Simulation summary

Si-N bond scission by aqueous H3PO4 in Si(NH2)3-NH2 (a model cluster for Si3N4), etchant at 1 mol/L, no additional explicit waters, associative path | ωB97M-V/SMD//B3LYP-D4 (remark: this method missed its lab check; ωB97M-V's Si-N barriers are far below those from measured etch rates) | Gibbs energy barrier at 25 °C (largest rise from the reactants or any minimum reached first): 33.2 kJ/mol | log10 of the Eyring rate per bond in s⁻¹ (25 °C, 1 mol/L of etchant): 7.0
Si–N bond cleavage by aqueous H2F3⁻ in the silicon nitride cluster model Si(NH2)2(OH)-NH2, extra explicit waters: 3, etchant: 1 M, mechanism: associative | PBE0-D3(BJ)/SMD//B3LYP-D4 (remark: this method missed its lab check; ωB97M-V's Si-N barriers are far below those from measured etch rates) | Gibbs energy barrier at 25 °C (largest rise from the reactants or any minimum reached first, even off the path): 27.6 kJ/mol | log10 of the Eyring rate per bond in s⁻¹ (25 °C, 1 mol/L of etchant): 8.0